Calculated properties

According to RPBE//r2SCAN+rVV10, the etch step (*Si)3SiH + Br2(g) → (*Si)3SiBr + HBr(g) (Br2 replacing H) on Si(111) terminated with one H per outermost Si atom (1.15 nm² slab cell) (remark: not checked against measurements) has a reactant adsorption energy before reaction (negative means binding) of 0.14 eV and a ΔE (separated reactants → separated products, best site) of -1.65 eV.
At the ωB97M-V//r2SCAN+rVV10 level, the reaction O-Hf(NEtMe)3* + H2 → O-HfH(NEtMe)2* + HNEtMe (co-reactant's ligand exchange; following O-H* + Hf(NEtMe)4 → O-Hf(NEtMe)3* + HNEtMe; the grafted Hf is bonded to one O and one OH of the surface) on OH-terminated α-cristobalite SiO₂(101), 4.9 single SiOH/nm² (in-plane supercell area 1.63 nm²) (remark: not checked against measurements) shows a reactant adsorption energy (negative if bound) of -0.10 eV, a ΔE_rxn from the separated reactants to the separated products of 1.06 eV, a ΔE_rxn from the separated reactants to the separated products, at the most favourable site found of 0.92 eV, an energy of the adsorbed products relative to the separated reactants, before desorption of 0.46 eV and an energy needed to release the adsorbed product into the gas phase of 0.60 eV.
At the rev-vdW-DF2//r2SCAN+rVV10 level, the reaction Si-H* + HfCl4 → Si-HfCl3* + HCl (ligand exchange on a hydrogen-ended surface) on Si₀.₅Ge₀.₅(100)(2×1)-H with all dimer atoms singly H-terminated (in-plane supercell area 1.22 nm²) (remark: not checked against measurements; one random arrangement of the alloy) shows a reactant adsorption energy (negative if bound) of -0.42 eV, a ΔE_rxn from the separated reactants to the separated products of 1.33 eV, an energy of the adsorbed products relative to the separated reactants, before desorption of 0.97 eV and an energy needed to release the adsorbed product into the gas phase of 0.36 eV.
According to RPBE//r2SCAN+rVV10, the reaction N-SiH2Cl* + N2H4 → N-SiH2(NHNH2)* + HCl (co-reactant's ligand exchange; following N-H* + SiH2Cl2 → N-SiH2Cl* + HCl; the grafted Si is bonded to one NH of the surface) on β-Si₃N₄(0001) substrate with reactive-site densities of 6.0 NH₂/nm² and 6.0 NH/nm² (in-plane supercell area 1.50 nm²) (remark: not checked against measurements) has a reactant adsorption energy (negative if bound) of 0.16 eV.